DFT results

Q: What does HSE06 give for Ir at the Hf position (Ir_Hf) in m-HfO2?
A: The nearest-neighbor Ir-O distance (charge state -5) is 1.92 angstrom and the Ir displacement from the ideal lattice site, charge state -5 is 1.41 angstrom.